Computed values

- gas-phase reaction SbMe2Et → SbMe2 + Et: a collision-limit estimate on CCSD(T)//PBE0-D3(BJ) (remark: not checked against measurements) upper bound on log10(k∞/s⁻¹) at 200 °C -6.8, upper bound on log10(k∞/s⁻¹) at 300 °C -2.3, upper bound on log10(k∞/s⁻¹) at 400 °C 0.9
- gas-phase reaction CoCl2(py) → CoCl2 + pyridine, py: pyridine: a collision-limit estimate on r2SCAN-D4//PBE0-D3(BJ) (remark: not checked against measurements) upper bound on log10(k∞/s⁻¹) at 200 °C 3.8, upper bound on log10(k∞/s⁻¹) at 300 °C 6.2, upper bound on log10(k∞/s⁻¹) at 400 °C 7.9
- gas-phase reaction Ga(acnac) → Ga + acnac, acnac: 4-methylamino-3-penten-2-onato: a collision-limit estimate on r2SCAN-D4//PBE0-D3(BJ) (remark: not checked against measurements) upper bound on log10(k∞/s⁻¹) at 200 °C -26.2, upper bound on log10(k∞/s⁻¹) at 300 °C -18.6, upper bound on log10(k∞/s⁻¹) at 400 °C -13.3
- the gas-phase reaction La(SiH3)Cl2 → LaCl2 + SiH3: a collision-limit estimate on r2SCAN-D4//PBE0-D3(BJ) (remark: not checked against measurements) upper bound on log10(k∞/s⁻¹) at 200 °C -6.8, upper bound on log10(k∞/s⁻¹) at 300 °C -2.6, upper bound on log10(k∞/s⁻¹) at 400 °C 0.3